ordered Ba0.5Sr0.5Rh2As2 (space group Cmmm, no. 65) | r2SCAN | mean atomic volume: 20.7 A^3/atom
AgZn2AlSe4 (space group I-42m) | r2SCAN | mean atomic volume: 23.7 A^3/atom
TmCu3I3Cl3 (space group C2/m, no. 12) | r2SCAN | mean atomic volume: 29.6 A^3/atom
RbTaN2 (space group Pna21, no. 33) | r2SCAN | mean atomic volume: 19.8 A^3/atom
K2Sc6S9 (space group P-31m) | r2SCAN | mean atomic volume: 22.5 A^3/atom
ordered Sn0.5Ge0.5O2 (space group I41md, no. 109) | r2SCAN | mean atomic volume: 10.7 A^3/atom
BaCu2CdO4 (space group I-42m, no. 121) | PBEsol | mean atomic volume: 13.5 A^3/atom
Zr6Sn16TaTcO48 (space group P-31m, no. 162) | r2SCAN | mean atomic volume: 12.1 A^3/atom
FeCoPt (space group Imm2, no. 44) | r2SCAN | mean atomic volume: 13.0 A^3/atom
BeTiN2 (space group P3m1) | r2SCANh | mean atomic volume: 8.8 A^3/atom
Ba2SrMg2Cu2P4 (space group P-3m1, no. 164) | HSE06 | mean atomic volume: 23.4 A^3/atom
Ba2HfSiO6 (space group Fm-3m, no. 225) | r2SCAN | mean atomic volume: 12.4 A^3/atom